We ran DFT-PBE on rhombohedral GdYO2 in R3m, No. 160 (-1% biaxial strain in the (0001) plane) and found that its magnetization M is 2.1 μ_B/atom.